When the reaction Ru(PhEt)(chd)* → Ru(cyclo[C(CHCH3)CHCHCHCHCH])(chd)* + H* on Ru(0001) precovered with 7.5 O per nm² (1.59 nm² cell, PhEt: ethylbenzene, chd: 1,3-cyclohexadiene) is calculated with RPBE//rev-vdW-DF2 (remark: the reactant is unbound in this method, so this means little), the activation barrier from the adsorbed reactant is 0.56 eV.
We ran optB88-vdW//rev-vdW-DF2 on the surface reaction AlH₂(N(CH₃)₂)(ads) → AlH₂(ads) + N(CH₃)₂(ads) on Mo(110) (remark: the same calculation in rev-vdW-DF2 missed its lab check) and found that its activation barrier from the adsorbed reactant is 0.45 eV and its energy of the transition state relative to the gas-phase reactant is -2.63 eV.